First-principles data

crystal & space group & system & method & remark & result \\
\hline
MnSe (manganese selenide) & R-3m & biaxially strained by -2% in the (0001) plane & MACE-MPA-0 (machine-learned potential) & - & energy difference ΔE with respect to the unstrained lattice 4.796 meV per atom; average in-plane stress (tensile positive) -1.923 GPa \\
M'-YTaO$_{4}$ & P2/c & biaxially strained by +1.6% in the (001) plane & MACE-MPA-0 (machine-learned potential) & - & energy difference ΔE with respect to the unstrained lattice 4.017 meV per atom; average in-plane stress (tensile positive) 3.041 GPa \\
FeNiB$_{2}$ (iron nickel boride) & P2$_{1}$/m & [100] axis strained by +1.5%, remaining dimensions unchanged & DFT (PBEsol) & - & energy difference ΔE with respect to the unstrained lattice 2.636 meV per atom; stress along the uniaxial loading direction (positive for tension) 7.178 GPa \\
Al$_{2}$O$_{3}$ (aluminum oxide) & R-3 & under +1.5% shear between [1-100] and [0001] & rigid-ion Morse (force field) & - & energy difference ΔE with respect to the unstrained lattice 0.579 meV per atom; shear component of the stress tensor 1.432 GPa \\
La2Sb & I4/mmm & +1% biaxial strain in the (001) plane & PET-OMat-S (machine-learned potential) & - & energy difference ΔE with respect to the unstrained lattice 1.561 meV per atom; average in-plane stress (tensile positive) 0.740 GPa \\
ZrTiSi$_{2}$ (zirconium titanium silicide) & Pmc2$_{1}$ & biaxially strained by +1.2% in the (001) plane & SevenNet-l3i5 (machine-learned potential) & - & energy difference ΔE with respect to the unstrained lattice 3.370 meV per atom; average in-plane stress (tensile positive) 2.665 GPa \\
La$_{2}$GaAl$_{2}$As (lanthanum gallium aluminum arsenide) & Imm2 & biaxially strained by +1.6% in the (001) plane & PET-OMat-S (machine-learned potential) & - & energy difference ΔE with respect to the unstrained lattice 4.018 meV per atom; average in-plane stress (tensile positive) 1.597 GPa \\
CaCN$_{2}$ & R-3m & [11-20] axis strained by +2.4%, remaining dimensions unchanged & PET-OMat-S (machine-learned potential) & - & energy difference ΔE with respect to the unstrained lattice 2.462 meV per atom; stress along the uniaxial loading direction (positive for tension) 2.178 GPa \\
GeSb$_{2}$Te$_{4}$ & R-3m & biaxially strained by -1% in the (0001) plane & DFT (PBEsol) & - & energy difference ΔE with respect to the unstrained lattice 1.151 meV per atom; average in-plane stress (tensile positive) -0.589 GPa \\
TaNb$_{2}$CN$_{2}$ & P-6m2 & biaxially strained by +1.5% in the (0001) plane & PET-MAD-S 1.6 (machine-learned potential) & - & energy difference ΔE with respect to the unstrained lattice 9.822 meV per atom; average in-plane stress (tensile positive) 9.065 GPa \\
InAlPSb & P-4m2 & uniaxial strain ε = -3% along [100] & DFT (PBEsol) & - & energy difference ΔE with respect to the unstrained lattice 6.405 meV per atom; stress along the uniaxial loading direction (positive for tension) -2.464 GPa \\
In$_{5}$Al$_{3}$N$_{4}$P$_{4}$ & P3m1 & biaxially strained by +2% in the (0001) plane & DFT (PBE) & - & energy difference ΔE with respect to the unstrained lattice 7.140 meV per atom; average in-plane stress (tensile positive) 3.026 GPa \\
Hf2Ta3Nb2C7 & I4mm & -2% biaxial strain in the (001) plane & MACE-MPA-0 (machine-learned potential) & - & energy difference ΔE with respect to the unstrained lattice 23.98 meV per atom; average in-plane stress (tensile positive) -17.30 GPa \\
nevskite (BiSe) & P-3m1 & biaxially strained by +1.5% in the (0001) plane & PET-OMAD-S+D3(BJ) (machine-learned potential) & - & energy difference ΔE with respect to the unstrained lattice 1.446 meV per atom; average in-plane stress (tensile positive) 0.572 GPa \\
La-123 (Ba$_{2}$LaCu$_{3}$O$_{7}$) & - & (001) plane strained biaxially by +3%, remaining dimensions unchanged & PET-MAD-S 1.6 (machine-learned potential) & - & energy difference ΔE with respect to the unstrained lattice 22.92 meV per atom; average in-plane stress (tensile positive) 8.293 GPa \\
Fe2Ni4GeSi & P4/mmm & +1% biaxial strain in the (001) plane & PET-OMat-S (machine-learned potential) & - & energy difference ΔE with respect to the unstrained lattice 0.802 meV per atom; average in-plane stress (tensile positive) 1.117 GPa \\
cubic KTaO$_{3}$ & - & (001) plane strained biaxially by -3.6%, remaining dimensions unchanged & PET-OMat-S (machine-learned potential) & - & energy difference ΔE with respect to the unstrained lattice 58.03 meV per atom; average in-plane stress (tensile positive) -21.91 GPa \\
monoclinic RhBi$_{2}$ & - & biaxially strained by +3% in the (001) plane & SevenNet-0 (machine-learned potential) & - & energy difference ΔE with respect to the unstrained lattice 12.12 meV per atom; average in-plane stress (tensile positive) 2.499 GPa \\
α-CuInSe$_{2}$ & - & uniaxial strain ε = +1% along [001] & PET-OMAD-S (machine-learned potential) & - & energy difference ΔE with respect to the unstrained lattice 0.222 meV per atom; stress along the uniaxial loading direction (positive for tension) 0.314 GPa \\
In$_{3}$GaN$_{4}$ (indium gallium nitride) & Pm & under +1.5% shear between [001] and [010] & DFT (LDA) & - & energy difference ΔE with respect to the unstrained lattice 0.644 meV per atom; shear component of the stress tensor 0.961 GPa \\
NbMoSe$_{2}$Te$_{2}$ & - & two-dimensional structure, biaxially strained in plane by -1.5% & MACE-MPA-0 (machine-learned potential) & - & energy difference ΔE with respect to the unstrained lattice 4.063 meV per atom; average in-plane stress σ$_{2D}$ (+ tensile, − compressive) -1.250 N/m \\
Sn$_{3}$Ge$_{2}$Si & Cm & [100] axis strained by -3.6%, remaining dimensions unchanged & PET-MAD-S 1.6 (machine-learned potential) & - & energy difference ΔE with respect to the unstrained lattice 11.41 meV per atom; stress along the uniaxial loading direction (positive for tension) -3.711 GPa \\
Te$_{5}$Se$_{7}$ & P1 & (001) plane strained biaxially by +2%, remaining dimensions unchanged & r2SCAN+D3(BJ) & doubtful: it relaxed to a cell whose proportions differ from the given one's by over 8% & energy difference ΔE with respect to the unstrained lattice 4.731 meV per atom; average in-plane stress (tensile positive) 1.282 GPa \\
ScAl$_{3}$N$_{4}$ (scandium aluminum nitride) & Pm-3m & uniaxial strain ε = +1% along [110] & DFT (PBE) & - & energy difference ΔE with respect to the unstrained lattice 1.298 meV per atom; stress along the uniaxial loading direction (positive for tension) 4.408 GPa \\